First-principles data

At the DFT-PBEsol level, inverse spinel magnesium orthotitanate (Imma) shows a maximum first-shell bond length around magnesium of 2.106 Å.

According to DFT-r2SCAN, Mg2 Mo1 O5 (Cmcm) (at 15 GPa) has a maximum first-shell bond length around magnesium of 2.145 Å and a volumetric change of -9.085 %.

At the DFT-HSE06 level, Hg1 Mg1 Te3 Zn1 (Imm2) shows a maximum first-shell bond length around magnesium of 2.792 Å.

According to DFT-HSE06, magnesium tetraboride (Pnma) (+2.4% biaxial strain in the (001) plane) has a maximum first-shell bond length around magnesium of 2.464 Å and an out-of-plane strain ε⊥ for the (001) orientation of -1.681 %.

At the DFT-r2SCAN level, In3 La1 Mg1 Pt1 (Pmma) (-1.5% biaxial strain in the (001) plane) shows a maximum first-shell bond length around magnesium of 2.589 Å and an out-of-plane strain ε⊥ for the (001) orientation of 1.139 %.

According to DFT-r2SCAN, Cd2 Mg1 Te6 Zn3 (Cm) (-1.5% biaxial strain in the (010) plane) has a maximum first-shell bond length around magnesium of 2.769 Å and an out-of-plane strain ε⊥ for the (010) orientation of 1.301 %.

According to DFT-HSE06, Mg6Te5Se (C2/m) (-3.6% uniaxial strain along [010]) has a maximum first-shell bond length around magnesium of 3.063 Å and a mean ε_trans of 0.845 %.

According to DFT-HSE06, Mg4 S7 Sn3 (Imm2) has a maximum first-shell bond length around magnesium of 2.777 Å.